Simulation summary

formula  system  functional  remark  core-level Mo 3d5/2 binding energy (from the Fermi level, calibrated to one measured line) [eV]  core-level Mo 3d5/2 binding-energy shift (relative to the substrate's own line) [eV]
Mo(110) slab with a p(2×1) array of O adatoms in threefold-coordinated hollows (½ monolayer)  surface Mo atom (bonded to O and 10 Mo, and to F of the adsorbate; 1.1 Å below the adsorbate-free surface's top heavy atom; one of 4 alike) beside reacted SF6 (split into F3S (on O) and 3 × F (on Mo)), coverage 0.89 per nm²  PBEsol ΔSCF on r2SCAN+rVV10 geometries  its lab check passed, but had no case like this; other products may be lower  228.28  0.38